According to r²SCAN ΔSCF on r²SCAN+rVV10 geometries, a surface Ga atom (bonded to 3 O, and to O of the adsorbate; 0.2 Å below the adsorbate-free surface's top heavy atom) beside intact adsorbed MoO2Cl2 on β-Ga2O3 (010) surface without adsorbates (coverage 0.73 per nm²) (remark: its lab check passed, but had no case like this; the surface is metastable, as it has a lower form; its calibration, in a metal, may not carry over; at best metastable, as a reacted form is lower) has a Ga 2p3/2 binding energy (referenced to the vacuum level of the adsorbate-free surface, calibrated to one measured line) of 1122.72 eV.